{"compound": "GePb₅C₂", "space_group": "R3m, rhombohedral", "method": "PET-MAD-S 1.6 (machine-learned potential)", "C44 [GPa]": 1.03, "Poisson's ratio νH in the Hill approximation": 0.419}
{"compound": "Nb7Au", "space_group": "P4/mmm", "method": "GFN1-xTB (tight binding)", "C44 [GPa]": 63.35, "Poisson's ratio νH in the Hill approximation": 0.348, "longitudinal wave velocity of the polycrystalline aggregate [km s⁻¹]": 4.122, "aggregate shear-wave velocity VS [km s⁻¹]": 1.991, "Debye temperature from elastic constants [K]": 254.8}
{"compound": "SnAgHf₄N₂", "space_group": "P6̄m2, hexagonal", "method": "PET-OMat-S (machine-learned potential)", "C44 [GPa]": 68.21, "Poisson's ratio νH in the Hill approximation": 0.298, "longitudinal wave velocity of the polycrystalline aggregate [km s⁻¹]": 4.404, "aggregate shear-wave velocity VS [km s⁻¹]": 2.363, "Debye temperature from elastic constants [K]": 308.5}
{"compound": "In₆ZnSiN₈", "space_group": "P4̄2m, tetragonal", "method": "PET-MAD-S 1.6 (machine-learned potential)", "C44 [GPa]": 90.36, "Poisson's ratio νH in the Hill approximation": 0.315, "longitudinal wave velocity of the polycrystalline aggregate [km s⁻¹]": 5.960, "aggregate shear-wave velocity VS [km s⁻¹]": 3.096, "Debye temperature from elastic constants [K]": 426.7}
{"compound": "GaMoN₂", "space_group": "P3m1, trigonal", "method": "PET-MAD-S 1.6 (machine-learned potential)", "C44 [GPa]": 75.57, "Poisson's ratio νH in the Hill approximation": 0.309, "longitudinal wave velocity of the polycrystalline aggregate [km s⁻¹]": 7.127, "aggregate shear-wave velocity VS [km s⁻¹]": 3.749, "Debye temperature from elastic constants [K]": 552.1}
{"compound": "Mo₅Hf", "space_group": "P4/mmm, tetragonal", "method": "PET-OMat-S (machine-learned potential)", "C44 [GPa]": 76.59, "Poisson's ratio νH in the Hill approximation": 0.319, "longitudinal wave velocity of the polycrystalline aggregate [km s⁻¹]": 5.499, "aggregate shear-wave velocity VS [km s⁻¹]": 2.833, "Debye temperature from elastic constants [K]": 370.7}
{"compound": "Ge₂HfO₄", "space_group": "P4₂/mbc, tetragonal", "method": "MACE-MPA-0 (machine-learned potential)", "C44 [GPa]": 21.02, "Poisson's ratio νH in the Hill approximation": 0.333}
{"compound": "Cd₅SSe₄", "space_group": "I4/mmm, tetragonal", "method": "MACE-MPA-0 (machine-learned potential)", "C44 [GPa]": 24.65, "Poisson's ratio νH in the Hill approximation": 0.300, "longitudinal wave velocity of the polycrystalline aggregate [km s⁻¹]": 3.800, "aggregate shear-wave velocity VS [km s⁻¹]": 2.029, "Debye temperature from elastic constants [K]": 236.8}
{"compound": "AuPt₂Mg₃", "space_group": "P4/mmm, tetragonal", "method": "PET-OMAD-S (machine-learned potential)", "C44 [GPa]": 70.77, "Poisson's ratio νH in the Hill approximation": 0.312, "longitudinal wave velocity of the polycrystalline aggregate [km s⁻¹]": 3.902, "aggregate shear-wave velocity VS [km s⁻¹]": 2.038, "Debye temperature from elastic constants [K]": 269.8}
{"compound": "Ga₄Ti₂Ca", "space_group": "I4/mmm, tetragonal", "method": "PBEsol", "C44 [GPa]": 62.11, "Poisson's ratio νH in the Hill approximation": 0.248, "longitudinal wave velocity of the polycrystalline aggregate [km s⁻¹]": 5.330, "aggregate shear-wave velocity VS [km s⁻¹]": 3.084, "Debye temperature from elastic constants [K]": 394.2}
{"compound": "Cd₃BeSeTe₃", "space_group": "R3m, rhombohedral", "method": "SevenNet-0 (machine-learned potential)", "C44 [GPa]": 9.21, "Poisson's ratio νH in the Hill approximation": 0.406, "longitudinal wave velocity of the polycrystalline aggregate [km s⁻¹]": 3.069, "aggregate shear-wave velocity VS [km s⁻¹]": 1.221, "Debye temperature from elastic constants [K]": 130.9}
{"compound": "MoZrW₂S₈", "space_group": "P3m1, trigonal", "method": "rVV10", "C44 [GPa]": 9.47, "Poisson's ratio νH in the Hill approximation": 0.280}
{"compound": "ZnNiPtAl", "space_group": "I4̄m2, tetragonal", "method": "PET-OMat-S (machine-learned potential)", "C44 [GPa]": 83.87, "Poisson's ratio νH in the Hill approximation": 0.330, "longitudinal wave velocity of the polycrystalline aggregate [km s⁻¹]": 4.872, "aggregate shear-wave velocity VS [km s⁻¹]": 2.454, "Debye temperature from elastic constants [K]": 345.0}
{"compound": "Fe₃TiZr₂", "space_group": "R3̄m, rhombohedral", "method": "PET-OMat-S (machine-learned potential)", "C44 [GPa]": 30.41, "Poisson's ratio νH in the Hill approximation": 0.336, "longitudinal wave velocity of the polycrystalline aggregate [km s⁻¹]": 5.075, "aggregate shear-wave velocity VS [km s⁻¹]": 2.521, "Debye temperature from elastic constants [K]": 339.5}
{"compound": "CoMo₄Si", "space_group": "I422, tetragonal", "method": "MACE-MPA-0 (machine-learned potential)", "C44 [GPa]": 97.13, "Poisson's ratio νH in the Hill approximation": 0.353, "longitudinal wave velocity of the polycrystalline aggregate [km s⁻¹]": 6.536, "aggregate shear-wave velocity VS [km s⁻¹]": 3.119, "Debye temperature from elastic constants [K]": 432.2}
{"compound": "ZnCdBe₂Se₄", "space_group": "R3m, rhombohedral", "method": "PET-MAD-S 1.6 (machine-learned potential)", "C44 [GPa]": 28.40, "Poisson's ratio νH in the Hill approximation": 0.277, "longitudinal wave velocity of the polycrystalline aggregate [km s⁻¹]": 4.556, "aggregate shear-wave velocity VS [km s⁻¹]": 2.530, "Debye temperature from elastic constants [K]": 302.8}
{"compound": "Ba₂KPO", "space_group": "P4/mmm, tetragonal", "method": "MACE-MPA-0 (machine-learned potential)", "C44 [GPa]": 16.89, "Poisson's ratio νH in the Hill approximation": 0.269, "longitudinal wave velocity of the polycrystalline aggregate [km s⁻¹]": 4.300, "aggregate shear-wave velocity VS [km s⁻¹]": 2.418, "Debye temperature from elastic constants [K]": 261.3}
{"compound": "YNiZn4", "space_group": "R3m", "method": "SevenNet-l3i5 (machine-learned potential)", "remark": "doubtful: the cell is unstable against strain in DFT", "C44 [GPa]": 11.56, "Poisson's ratio νH in the Hill approximation": 0.432, "longitudinal wave velocity of the polycrystalline aggregate [km s⁻¹]": 3.807, "aggregate shear-wave velocity VS [km s⁻¹]": 1.315, "Debye temperature from elastic constants [K]": 175.8}
{"compound": "SnCuZr", "space_group": "P6₃mc, hexagonal", "method": "PET-OMAD-S (machine-learned potential)", "C44 [GPa]": 77.76, "Poisson's ratio νH in the Hill approximation": 0.255, "longitudinal wave velocity of the polycrystalline aggregate [km s⁻¹]": 4.861, "aggregate shear-wave velocity VS [km s⁻¹]": 2.788, "Debye temperature from elastic constants [K]": 350.1}
{"compound": "HfSc₂SrO₆", "space_group": "R3, rhombohedral", "method": "MACE-MPA-0 (machine-learned potential)", "C44 [GPa]": 59.91, "Poisson's ratio νH in the Hill approximation": 0.292, "longitudinal wave velocity of the polycrystalline aggregate [km s⁻¹]": 6.262, "aggregate shear-wave velocity VS [km s⁻¹]": 3.392, "Debye temperature from elastic constants [K]": 476.6}
{"compound": "Rb2In2PbSn", "space_group": "P4mm", "method": "HSE06", "C44 [GPa]": 6.64, "Poisson's ratio νH in the Hill approximation": 0.275, "longitudinal wave velocity of the polycrystalline aggregate [km s⁻¹]": 2.330, "aggregate shear-wave velocity VS [km s⁻¹]": 1.299, "Debye temperature from elastic constants [K]": 129.2}
{"compound": "Zn₄HgTe₅", "space_group": "R3m, rhombohedral", "method": "Stillinger-Weber (force field)", "C44 [GPa]": 16.23, "Poisson's ratio νH in the Hill approximation": 0.333, "longitudinal wave velocity of the polycrystalline aggregate [km s⁻¹]": 3.463, "aggregate shear-wave velocity VS [km s⁻¹]": 1.735, "Debye temperature from elastic constants [K]": 187.8}
{"compound": "LaAl2C2", "space_group": "P-3m1", "method": "PET-MAD-S 1.6 (machine-learned potential)", "C44 [GPa]": 124.5, "Poisson's ratio νH in the Hill approximation": 0.167, "longitudinal wave velocity of the polycrystalline aggregate [km s⁻¹]": 7.288, "aggregate shear-wave velocity VS [km s⁻¹]": 4.609, "Debye temperature from elastic constants [K]": 622.7}
{"compound": "alpha-AlF3", "space_group": "R-3c", "method": "r2SCAN", "C44 [GPa]": 89.20, "maximum phonon frequency at Γ (simulation cell) [cm-1]": 711.5, "longitudinal wave velocity of the polycrystalline aggregate [km s⁻¹]": 6.556, "aggregate shear-wave velocity VS [km s⁻¹]": 4.647, "Debye temperature from elastic constants [K]": 680.6}